Computed values

Calculations on interstitial H (charge 0; as H on metal; nearest metals Zn at 1.7 Å, Zn at 2.3 Å, In at 2.7 Å, Ga at 2.7 Å and Zn at 3.0 Å) in amorphous 1:1:2 indium-gallium-zinc oxide with LAK on r²SCAN geometries (remark: not checked against measurements; a learned potential made the glass; this form is never the stable one in HSE06) yield a standard deviation of the whole ESR pattern from In, Ga and H hyperfine splittings of 20.0 mT, a standard deviation of the whole ESR pattern from In, Ga and H hyperfine splittings (without the nucleus that adds most) of 9.4 mT and a participation ratio of the spin (as a share of a cell of about 160 atoms) of 0.032. With DFT-r2SCAN, we obtain for one H atom captured in an O vacancy in a-InGaZnO_x (In:Ga:Zn = 2:3:1) (Ga–H configuration (1.63 Å), 2.54 Å between H and the closest O, charge state q = +1) (remark: a learned potential made the glass; this method's wavenumbers just missed their lab check) a highest harmonic wavenumber of H of 1590 cm-1 and a Bader charge of H of -0.46 e. Calculations on gaseous Ni(CO)(CNMe)⁻ (doublet, anion of: carbonyl(methyl isocyanide)nickel) with ωB97X-D3(BJ) yield a zero-point energy of 1.457 eV. With HSE06 on r²SCAN geometries, we obtain for an O atom (bonded to 4 In; 3.00 Å from the defect) at interstitial H (charge +1; as a hydroxyl; nearest metals In at 2.5 Å, In at 2.7 Å, In at 2.7 Å, Ga at 2.8 Å and Ga at 2.9 Å) in amorphous In-Ga-O with In:Ga = 3:1 (remark: such values missed their lab check; a learned potential made the glass; includes a lasting rearrangement of the glass; the sign means little, as η is near 1) a quadrupole coupling C_Q of ¹⁷O of 3.42 MHz.